Q: What does Boltzmann equation in r2SCAN+rVV10 give for Al2SiTe (space group I-42d, No. 122)?
A: The relative coherence contribution to the lattice thermal conductivity at 300 K (BTE, r2SCAN) is 0.68 %, the lattice thermal conductivity anisotropy ratio κ_max/κ_min at 300 K (BTE, r2SCAN) is 1.11, the worst-direction phonon thermal conductivity k_ph at 300 K (Boltzmann transport, r2SCAN) is 14.95 W/m·K, the mean phonon Γ/ω at 300 K (r2SCAN BTE) is 0.68 % and the mean κ_lat at T = 300 K obtained by solving the phonon Boltzmann equation with r2SCAN force constants is 16.06 W/m·K.